formula, symmetry, functional, bulk modulus K [GPa]
YScIn2N4, C2/m, PET-OMAD-S (machine-learned potential), 173
MgPt3, Pm-3m, PET-OMat-S (machine-learned potential), 180